Within DFT-HSE06, orthorhombic CsLaZnTe3 (#63) is found to have a computed least direct gap of 2.32 eV, a computed band gap with spin-orbit coupling of 2.07 eV, a density of 4.97 g/cm³ and an energy above competing phases of -5 meV/atom. Measurements on it find a band gap of 2.12 eV (orthorhombic, approximate) and a density of 5.248 g/cm³ (orthorhombic, 153 K, calculated from X-ray cell).

anti-ThCr2Si2-type Gd2BiO2 was studied in DFT-r2SCAN, where its density equals 8.85 g/cm³, its energy above competing phases equals -93 meV/atom, its cohesive energy equals 6.06 eV/atom and its states at Fermi level equals 0.13 per eV per atom.

Within HSE06+D3, rhombohedral CdGaSbTe (#160) is found to have a volume of 30.3 Å³ per atom.

hexagonal GaZr3N2 (10-12) (#194) was studied in DFT-r2SCAN, where its surface energy equals 1.73 J/m².

Within DFT-r2SCAN, S at an interstitial site (S_i) in orthorhombic ordered TiGe0.5Si1.5 (#59) (remark: with the framework broken) is found to have a binding energy of one added S atom of -3.91 eV.

Within DFT-r2SCAN, hexagonal Zn2GaO2N (21-30) (#186) is found to have a surface energy of 1.47 J/m².

tetragonal zinc cyanamide (ZnCN2) (#122) was studied in r2SCAN+rVV10, where its magnetic moment equals 0.00 μB per atom.

Within DFT-r2SCAN, hexagonal Ta5N6 (#193) is found to have a density of 13.53 g/cm³, an energy above competing phases of 17 meV/atom, a cohesive energy of 7.50 eV/atom and a states at Fermi level of 0.35 per eV per atom.

Within r2SCAN+rVV10, the (021) surface of PbGa2Te4 (Cccm) is found to have a surface energy of 0.34 J/m².

Within MS2, Sc17Ru9Hg9 (P4mm) is found to have a density of 8.72 g/cm³ and a states at Fermi level of 0.56 per eV per atom.

Within DFT-PBEsol, tetragonal La8Hf15FeIr16 (#115) is found to have a shear modulus of 33 GPa and a Young's modulus of 92 GPa.

trigonal dititanium carbide (10-17) (#166) was studied in DFT-r2SCAN, where its surface energy equals 2.16 J/m².

Within r2SCAN's harmonic phonons, tetragonal Ga2SiTe (#122) is found to have a zero-point shift of the gap at a fixed lattice, with r2SCAN's phonons of -46 meV and a shift of the gap at 300 K at a fixed lattice, with r2SCAN's phonons of -113 meV.

Y8NiAl7O24 (P-1) was studied in r2SCAN0, where its computed band gap equals 3.52 eV.

Within DFT-r2SCAN, triclinic LuIn24Al7N32 (1-11) (#1) is found to have a surface energy of 1.57 J/m².

Within DFT-HSE06, orthorhombic potassium niobate (KNbO3) (#38) is found to have a magnetic moment of 0.00 μB per atom.

Cl at an interstitial site (Cl_i) in GGG (gadolinium gallium garnet) was studied in DFT-r2SCAN, where its change of the cell's net moment with one Cl atom added equals 1 μB.

Within DFT-r2SCAN, hexagonal MnNb4S8 (0001) (#194) is found to have a surface energy of 0.48 J/m².

orthorhombic Ba4SbCl5 (#71) was studied in DFT-r2SCAN, where its density equals 3.68 g/cm³, its energy above competing phases equals 55 meV/atom and its cohesive energy equals 4.22 eV/atom.

Within DFT-r2SCAN, orthorhombic MoPt2Si3 (#26) is found to have a magnetic moment of 0.00 μB per atom.

Within DFT-r2SCAN, orthorhombic Sc2Ni3P4 (001) (#64) (ISPIN = 1) is found to have a surface energy of 0.93 J/m².

Within DFT-r2SCAN, tetragonal LaTa2Ir2 (103) (#139) is found to have a surface energy of 1.89 J/m².

Within DFT-r2SCAN, cubic Ho3Ni6Ga2 (#229) is found to have a formation energy of -0.56 eV per atom.

LaSbS3 (P21/c) was studied in a fit to the RPA's screening (on r2SCAN's bands), where its inverse range of the screening equals 1.26 Å⁻¹.